Calculated properties

According to r2SCAN+D4, alpha-Li$_3$N ((0001)-plane biaxial strain: -1%) (remark: without LO-TO splitting) has a top optical phonon of 687 cm-1.

According to MACE-MPA-0 (machine-learned potential), La2Sc3Ga2N7 (I4mm) has a lowest optical phonon at the zone centre (negative if imaginary) of -229.1 cm⁻¹.

At the r2SCAN+rVV10 level, PtHf$_2$ZrS$_8$ (P3m1) shows a calculated smallest direct gap of 1.503 eV.

At the GGA-PBEsol level, Al$_3$Ru$_2$ (I4/mmm) ([100] axis strained uniaxially by -0.75%) (remark: doubtful: the average over energy may be far from the value at the Fermi level itself, and can even change the other way) shows a density of states within about 0.2 eV of the Fermi level of 0.272 states/eV per atom.

According to optB86b-vdW, Al$_2$NiRu (P4/mmm) has a lowest optical phonon at the zone centre (negative if imaginary) of 160.9 cm⁻¹.

At the rSCAN level, IrGe (Pnma) (at 6 GPa) shows a density of states within about 0.2 eV of the Fermi level of 0.487 states/eV per atom.

According to GGA-PBEsol, Ti3Ga5 (Pmmm) has a density of states within about 0.2 eV of the Fermi level of 0.531 states/eV per atom.

At the r2SCAN+D3(BJ) level, Ta$_2$ZrS$_2$Se$_4$ (P3m1) shows an energy of formation of -1.15 eV/atom.

According to PET-OMat-S (machine-learned potential), NiCoC2 (Pm) has a volume of 8.1 Å³/atom.

At the PBEsol+DMFT level, Ru2RhNi2Ga5 (R-3m) shows a largest lasting moment of a d shell in the paramagnet of 0.079 μB, a largest instantaneous moment of a d shell of 1.432 μB and a mass enhancement of the quasiparticles of 1.193.

According to HSE, Cd2Zn3Se3Te2 (R3m) (at 2 GPa) has a calculated smallest direct gap of 0.909 eV.

According to HSE, ZnFeTi$_4$ (P4/mmm) has a calculated band gap of 0.00 eV.

At the LDA level, GaInMgTe$_4$ (I-4) shows a hole mass (harmonic mean over directions) of 0.221 m_e.

According to r²SCAN, Cu2HgAl2S5 (Cm) has a mean electron mass of 0.24 m_e.

According to EAM (force field), Au$_2$Cu$_2$Ni$_5$ (Immm) ((001)-plane biaxial strain: -2%) has a volume of 12.2 Å³/atom.

At the GGA-PBEsol level, Cd$_3$Ni$_4$Fe (P4/mmm) shows a net moment of 0.47 μB/atom.

According to GGA-PBEsol, Pb$_3$O$_4$ (P4$_2$/mbc) ((100)-plane biaxial strain: -2%) has a mean electron mass of 0.36 m_e.

According to GLLB-SC, MgLi$_2$SiS$_4$ (I-4) has a calculated smallest direct gap of 6.244 eV.

According to GGA-PBEsol, Zn$_2$GePbAs$_4$ (I-42m) has a density of states within about 0.2 eV of the Fermi level of 0.089 states/eV per atom.

At the GGA-PBEsol level, ordered MgSe0.25S0.25Te0.5 (No. 1) (remark: doubtful) shows a hole mass (harmonic mean over directions) of 0.505 m_e.

At the GGA-PBEsol level, Al$_2$VTi$_3$N$_2$ (P-3m1) shows a calculated band gap of 0.00 eV.

At the GGA-PBEsol level, SnPu$_3$ (P4mm) (+1.5% (100) biaxial strain, out-of-plane dimension fixed) shows a calculated band gap of 0.00 eV.

According to HSE, GaIn$_2$BNP$_3$ (P1) ((010)-plane biaxial strain: +1%) has a lattice constant a of 5.326 Å, a lattice constant b of 5.261 Å, a lattice constant c of 6.184 Å, a density of 4.903 g/cm³, a mean distance to the nearest neighbour of 1.969 Å and a shortest distance from In to its first shell of neighbours of 2.224 Å.

At the r²SCAN level, Y2Hg2In (P4/mbm) shows a lattice constant a of 7.916 Å, a lattice constant c of 4.062 Å, a density of 9.054 g/cm³, a mean distance to the nearest neighbour of 2.991 Å, a shortest distance from In to its first shell of neighbours of 3.104 Å and a longest distance from In to its first shell of neighbours of 3.104 Å.